Calculated properties

- Ca2Cu17 [No. 166]: r²SCAN Drude plasma energy ħΩ_p 5.17 eV, root mean square (RMS) electron velocity on the Fermi surface 6.71 ×10⁵ m/s, ρ_0 × λ 13.2 ×10⁻¹⁶ Ω m², min. plasma freq. 4.94 eV, highest plasma frequency ω_p in any direction 5.60 eV, resistivity scaling figure of merit ρλ for the best axis 12.0 ×10⁻¹⁶ Ω m²
- Ta2P3Se8 [No. 55]: r²SCAN+rVV10 Drude plasma energy ħΩ_p 2.91 eV, root mean square (RMS) electron velocity on the Fermi surface 5.17 ×10⁵ m/s, ρ_0 × λ 33.0 ×10⁻¹⁶ Ω m², min. plasma freq. 1.12 eV, highest plasma frequency ω_p in any direction 4.73 eV, resistivity scaling figure of merit ρλ for the best axis 13.5 ×10⁻¹⁶ Ω m²
- CoZn [Pmma]: r²SCAN Drude plasma energy ħΩ_p 3.63 eV, root mean square (RMS) electron velocity on the Fermi surface 2.95 ×10⁵ m/s, ρ_0 × λ 12.8 ×10⁻¹⁶ Ω m², min. plasma freq. 3.30 eV, highest plasma frequency ω_p in any direction 4.08 eV, resistivity scaling figure of merit ρλ for the best axis 10.3 ×10⁻¹⁶ Ω m²
- MgZr2Ir2 [Immm]: r²SCAN Drude plasma energy ħΩ_p 4.06 eV, root mean square (RMS) electron velocity on the Fermi surface 4.06 ×10⁵ m/s, ρ_0 × λ 13.4 ×10⁻¹⁶ Ω m², min. plasma freq. 3.35 eV, highest plasma frequency ω_p in any direction 4.72 eV, resistivity scaling figure of merit ρλ for the best axis 10.1 ×10⁻¹⁶ Ω m²